{"compound": "tetragonal Y2Ba3O6", "space_group": "#139", "method": "r2SCAN with the gap of HSE06, with independent particles", "largest principal static electronic refractive index n(0)": 1.97, "Wemple–DiDomenico oscillator energy [eV]": 8.8}
{"compound": "double perovskite barium nickel tungstate", "method": "DFT-r2SCAN", "crystallographic density D_x [g/cm3]": 7.75, "formation energy ΔE_cp relative to the most competing phases [meV/atom]": -30, "cohesion energy [eV per atom]": 6.00}
{"compound": "trigonal TiHf2N3", "space_group": "#164", "method": "DFT-r2SCAN", "incompressibility [GPa]": 275}
{"compound": "rhombohedral MoGa6O12", "space_group": "#148", "method": "DFT-r2SCAN", "ΔH_f [eV per atom]": -2.0}
{"compound": "chalcopyrite silver thiogallate", "space_group": "#122", "method": "r2SCAN, without spin-orbit coupling, over all directions", "CBM effective mass [m0]": 0.19}
{"compound": "Cd2Mn3O8", "space_group": "C2/m", "method": "a learned potential, Reuss's bound at 300 K, on a structure that the potential relaxed and DFT didn't", "bulk modulus in the Reuss approximation at room temperature computed with a machine-learned force field [GPa]": 152.7}
{"compound": "orthorhombic FeMn2Ge3", "space_group": "#65", "method": "DFT-r2SCAN", "magnetic moment per atom [μB/atom]": 1.0}
{"compound": "tetragonal GaFeTa4", "space_group": "#124", "method": "DFT-r2SCAN", "largest atomic magnetic moment [μB]": 1.68, "magnetization [T]": 0.00, "absolute value of the spin polarization at E_F [%]": 0.00, "E(lowest non-FM order) − E(FM) [meV per magnetic atom]": -32}
{"compound": "rock-salt strontia", "method": "DFT-HSE06", "magnetic moment per atom [μB/atom]": 0.0}
{"compound": "monoclinic FeNiS4", "space_group": "#14", "method": "time-dependent r2SCAN", "main peak position of the TDDFT energy-loss function [eV]": 24.0}
{"compound": "BaSrZr2O6", "space_group": "P4/mmm", "method": "r2SCANh", "cell volume per atom [Å³/atom]": 14}
{"compound": "trigonal InRh3Y2", "space_group": "#164", "method": "DFT-r2SCAN", "magnetic moment per atom [μB/atom]": 0.0}
{"compound": "orthorhombic GaPt4Sc2Ge", "space_group": "#38", "method": "DFT-r2SCAN", "ΔH_f [eV per atom]": -1.1}
{"compound": "tetragonal Pt9Mn2Sb", "space_group": "#123", "method": "DFT-r2SCAN", "ΔH_f [eV per atom]": -0.4}
{"compound": "tetragonal In3AgAs2Se2", "space_group": "#115", "method": "DFT-r2SCAN", "crystallographic density D_x [g/cm3]": 5.57, "formation energy ΔE_cp relative to the most competing phases [meV/atom]": 7, "cohesion energy [eV per atom]": 3.06}
{"compound": "monoclinic Na2Ti2O5 (sodium dititanate)", "space_group": "#12", "system": "(001) facet", "method": "DFT-r2SCAN", "surface energy σ [J/m2]": 0.4}
{"compound": "monoclinic Zr4CN", "space_group": "#12", "method": "DFT-r2SCAN", "magnetic moment per atom [μB/atom]": 0.0}
{"compound": "trigonal Sc2O2Se", "space_group": "#164", "system": "temperature: 300", "method": "DFT-r2SCAN", "LTC in the direction of easiest heat flow at room temperature from the phonon Boltzmann equation at the r2SCAN level [W m⁻¹ K⁻¹]": 12.70, "average LTC at room temperature excluding isotope scattering, from r2SCAN Boltzmann transport calculations [W m⁻¹ K⁻¹]": 12.52, "4ph share of heat-carrying phonon scattering at room temperature in r2SCAN [%]": 4.81, "r2SCAN BTE mean free path Λ_50 at 50% thermal conductivity accumulation at room temperature [nm]": 29.7, "lattice thermal conductivity along the a axis at room temperature from the Boltzmann transport equation with r2SCAN [W m⁻¹ K⁻¹]": 12.70, "BTE-calculated b-direction phonon thermal conductivity κ_ph at room temperature in r2SCAN [W m⁻¹ K⁻¹]": 12.70}
{"compound": "tetragonal InZn2AgTe4", "space_group": "#121", "method": "r2SCANh", "electronic contribution to the dielectric constant": 7.98, "min ω_opt(Γ) [cm⁻¹]": 44, "wavenumber of the highest vibrational mode at the Brillouin zone center with TO–LO splitting [cm⁻¹]": 193}
{"compound": "monoclinic AlNdBa2O5", "space_group": "#4", "method": "DFT-r2SCAN", "high-frequency dielectric constant ε_∞ (r2SCAN)": 3.71}
{"compound": "tetragonal ZnBe2Zr2", "space_group": "#127", "method": "DFT-r2SCAN", "crystallographic density D_x [g/cm3]": 5.72, "formation energy ΔE_cp relative to the most competing phases [meV/atom]": -9, "cohesion energy [eV per atom]": 4.35, "density of states at the Fermi energy [per eV per atom]": 0.27}
{"compound": "tetragonal MnMgTe2", "space_group": "#115", "method": "DFT-HSE06", "calculated VBM–CBM gap [eV]": 3.2}
{"compound": "tetragonal In4Na8K", "space_group": "#139", "method": "DFT-r2SCAN", "magnetic moment per atom [μB/atom]": 0.0}
{"compound": "orthorhombic HgPm4S2", "space_group": "#63", "method": "r2SCAN+rVV10", "remark": "4f moments left out; the magnetic order is undecided", "largest atomic magnetic moment [μB]": 0.08, "magnetization [T]": 0.05, "absolute value of the spin polarization at E_F [%]": 3}
{"compound": "(10-11) rhombohedral Bi2Sb2S3 surface", "space_group": "#166", "method": "r2SCAN+rVV10", "remark": "perhaps lowered by a distortion", "surface energy σ [J/m2]": 0.5}
{"compound": "Sc4Pt3Al16", "space_group": "P4/mmm", "method": "DFT-r2SCAN", "magnetic moment per atom [μB/atom]": 0.0}
{"compound": "cubic PtPbSe", "space_group": "#198", "method": "vdW-DF3-opt2", "crystallographic density D_x [g/cm3]": 11.92, "formation energy ΔE_cp relative to the most competing phases [meV/atom]": 21}
{"compound": "monoclinic TaZr2Te6", "space_group": "#12", "method": "DFT-r2SCAN", "ΔH_f [eV per atom]": -0.8}
{"compound": "tetragonal Cd5Te4Se", "space_group": "#82", "method": "r2SCAN+rVV10", "electron effective mass in the lightest direction [m0]": 0.10, "maximum directional electron effective mass [m0]": 0.10, "energy separation to the next conduction band at the CBM [eV]": 3.11, "closest approach in energy of the next band to the lowest conduction band in the vicinity of the CBM [eV]": 2.91, "energy separation between the CBM and the opposite-spin conduction band edge [eV]": 0.00, "m_h* along the lightest direction [m0]": 0.63}
{"compound": "(130) orthorhombic RhMn2 surface", "space_group": "#63", "method": "DFT-r2SCAN", "electron work function [eV]": 3.9}
{"compound": "LiNbO3-type ZnSnO3", "space_group": "R3c", "system": "(10-14) surface", "method": "DFT-r2SCAN", "remark": "may be polar", "surface energy σ [J/m2]": 1.7}
{"compound": "AlCr2B2 MAB phase", "method": "DFT-r2SCAN", "calculated VBM–CBM gap [eV]": 0.0}